First-principles data

Compound  Symmetry  System  Theory  Remark  Result
alpha-Al2O3  -  H_i–Hf_Al center, charge -1, spin 1/2, about C1 symmetry, nucleus: O with 3 Al at 1.81 to 1.91 Å and 1 Hf at 2.09 Å, 2.09 Å from the atom with the most spin  PBEsol on HSE06 geometries  -  isotropic ¹⁷O hyperfine coupling a -2.63 MHz; axial ¹⁷O hyperfine coupling b (A∥ = a + 2b) -4.47 MHz; net spin on the atom (in its Voronoi cell) 0.053 electrons
orthorhombic HfO2  #29  H_i–Al_Hf center, charge +1, spin 1/2, about C1 symmetry, nucleus: O with 1 H at 0.98 Å, 1 Al at 1.94 Å and 2 Hf at 2.37 to 2.57 Å, 2.73 Å from the atom with the most spin  HSE06 hybrid DFT  a lower, rearranged state exists; the electron may be partly the host's own  isotropic ¹⁷O hyperfine coupling a -6.88 MHz; axial ¹⁷O hyperfine coupling b (A∥ = a + 2b) -3.98 MHz; quadrupole coupling eQVzz/h of ¹⁷O -4.84 MHz; field-gradient asymmetry η 0.89; net spin on the atom (in its Voronoi cell) 0.019 electrons; net s spin on the atom (in its PAW sphere) 0.001 electrons
MgO  -  H_i–N_O center, charge -1, spin 1/2, about Cs symmetry, nucleus: O with 1 H at 1.98 Å and 6 Mg at 2.05 to 2.19 Å, 1.98 Å from the atom with the most spin  HSE06 hybrid DFT  this charge is never the stable one  isotropic ¹⁷O hyperfine coupling a -70.0 MHz; axial ¹⁷O hyperfine coupling b (A∥ = a + 2b) -15.3 MHz; quadrupole coupling eQVzz/h of ¹⁷O -0.12 MHz; net spin on the atom (in its Voronoi cell) 0.089 electrons; net s spin on the atom (in its PAW sphere) 0.008 electrons; net p spin on the atom (in its PAW sphere) 0.074 electrons
monoclinic ZrO2  #14  F_i–Nb_Zr center, charge +1, spin 1/2, about C1 symmetry, nucleus: O with 3 Zr at 2.07 to 2.17 Å and 1 O at 2.25 Å, 2.25 Å from the atom with the most spin  r2SCAN on HSE06 geometries  a lower, rearranged state exists; in a test radical the isotropic part was over 25% off the all-electron value  isotropic ¹⁷O hyperfine coupling a -54.2 MHz; axial ¹⁷O hyperfine coupling b (A∥ = a + 2b) -32.6 MHz